Computed values

KIrCl₂F₄ (C2/c, monoclinic) by r²SCAN -> volume 19.4 Å³/atom
PaBeGa (P6₃/mmc, hexagonal) by r²SCAN -> volume 18.0 Å³/atom